Computed values

According to DD-PBE0 on HSE06 geometries, Cr_Zr in monoclinic ZrO2 (P21/c) (charge +1, spin 1/2, about C1 symmetry, nucleus: Zr with 7 O at 2.03 to 2.30 Å, 3.13 Å from the atom with the most spin) (remark: hardly checked against measurements for such a metal; the isotropic part lacks core polarization) has an anisotropic component (A∥ − A_iso)/2 of the ⁹¹Zr hyperfine tensor of -2.04 MHz.